Computed values

compound	space group	case	theory	remark	result
NbTa3Si2	Fmm2	on the lattice of HfTa3Si2	HSE06	-	near-Fermi-level density of states (DOS, window half-width ≈ 0.2 eV) 0.411 states/eV per atom
MgLaCu2Ge2	P-3m1, #164	-	vdW-DF-cx	-	near-Fermi-level density of states (DOS, window half-width ≈ 0.2 eV) 0.382 states/eV per atom
Ta2NbSi2C5	P3m1, #156	-	OFR2	-	near-Fermi-level density of states (DOS, window half-width ≈ 0.2 eV) 0.406 states/eV per atom
W5Pt	Cmmm	-	HSE06	-	near-Fermi-level density of states (DOS, window half-width ≈ 0.2 eV) 0.566 states/eV per atom
Li3Ga	Fm-3m	at 3 GPa	HSE06	-	near-Fermi-level density of states (DOS, window half-width ≈ 0.2 eV) 0.320 states/eV per atom; mean Fermi velocity ⟨vF⟩ 9.813 10⁵ m/s
Y4In2O	I4/mmm, #139	-	HSE06	doubtful: the average over energy may be far from the value at the Fermi level itself, and can even change the other way	near-Fermi-level density of states (DOS, window half-width ≈ 0.2 eV) 0.179 states/eV per atom
Pt2AgCu3	P4/mmm, #123	-	vdW-DF2	-	near-Fermi-level density of states (DOS, window half-width ≈ 0.2 eV) 0.418 states/eV per atom
CoB	Cmcm	-	LDA	-	near-Fermi-level density of states (DOS, window half-width ≈ 0.2 eV) 0.354 states/eV per atom; mean Fermi velocity ⟨vF⟩ 3.214 10⁵ m/s
YAu3Ge	P4mm	-	WC	-	near-Fermi-level density of states (DOS, window half-width ≈ 0.2 eV) 0.445 states/eV per atom
Sr2CaInC	P4/mmm, #123	-	WC	-	near-Fermi-level density of states (DOS, window half-width ≈ 0.2 eV) 1.765 states/eV per atom
NbMnFe	Imma, #74	-	r²SCAN	-	near-Fermi-level density of states (DOS, window half-width ≈ 0.2 eV) 1.194 states/eV per atom
TiMoSSe3	P3m1, #156	(0001)-plane biaxial strain: +1.6%	LDA	-	near-Fermi-level density of states (DOS, window half-width ≈ 0.2 eV) 0.377 states/eV per atom; strain energy 6.490 meV per atom; mean in-plane normal stress in the tension-positive convention 3.194 GPa
L12 yttrium trialuminide	-	-	HSEsol	-	near-Fermi-level density of states (DOS, window half-width ≈ 0.2 eV) 0.247 states/eV per atom; mean Fermi velocity ⟨vF⟩ 9.813 10⁵ m/s
cadmium oxide (CdO)	Fm-3m, #225	(001)-plane biaxial strain: -1.6%	WC	-	near-Fermi-level density of states (DOS, window half-width ≈ 0.2 eV) 0.152 states/eV per atom; mean Fermi velocity ⟨vF⟩ 2.380 10⁵ m/s
Zr2Ti2GeSi	P4mm	-	LAK	-	near-Fermi-level density of states (DOS, window half-width ≈ 0.2 eV) 0.819 states/eV per atom
OsAu5	Cmmm, #65	-	HSE06	-	near-Fermi-level density of states (DOS, window half-width ≈ 0.2 eV) 0.451 states/eV per atom